First-principles data

Crystal  Symmetry  System  Functional  V/N [Å3/atom]
rhombohedral Sc2LuAlO6 (scandium lutetium aluminum oxide)  #148  -  PET-OMat-S (machine-learned potential)  12
chalcopyrite magnesium germanium diarsenide  -  under 4.5 GPa pressure  MS-PBEl  23
BaHfN2  P4/nmm  -  PET-MAD-S 1.6 (machine-learned potential)  18
orthorhombic intermetallic W3Mo  #25  -  r²SCAN  16
trigonal CdHg3Zn4Se8 (cadmium mercury zinc selenide)  #156  -  Stillinger-Weber (force field)  25
cubic intermetallic BaHfIrAl  #216  -  GGA-PBEsol  20
orthorhombic intermetallic Pt2Ni2CuRu3  #69  -2% biaxial strain parallel to (001)  r²SCAN  13
monoclinic PtBr2ClI  #12  -  HSE06+D3(BJ)  26
SrBaSi  P42/mmc  -  PET-OMat-S (machine-learned potential)  40
monoclinic RhNaRb2I4Br2  #12  under 1 GPa pressure  AM05  36
trigonal Ta3VN2 (tantalum vanadium nitride)  #156  -  optPBE-vdW  13
CaZn2PCl3  Pm  -  r²SCAN  25
hexagonal Cu3O (copper oxide)  #182  -  SG4  11
VNb  Cmmm  -  PET-OMAD-S (machine-learned potential)  15
tetragonal intermetallic LuRuIrGa2  #119  -  r2SCAN+SOC  17
tetragonal intermetallic YZr5Al4  #123  -  r2SCAN+D3(BJ)-ATM  20